DFT results

| Formula | Symmetry | Case | Method | Remark | Result |
|---|---|---|---|---|---|
| pseudobrookite-type aluminum titanate | - | H interstitial | DD-RSH-CAM | - | (0/+) level relative to the valence band maximum 4.30 eV; (0/+) level's depth below the conduction band minimum 2.30 eV; (−/0) level relative to the valence band maximum 6.16 eV; (−/0) level's depth below the conduction band minimum 0.43 eV |
| Zr3TiO8 | I-42m | F on O's site, site 8i at 0.21 0.21 0.16 | r²SCAN with HSE06 band edges | further charges may be stable | (0/+) level's depth below the conduction band minimum 0.98 eV |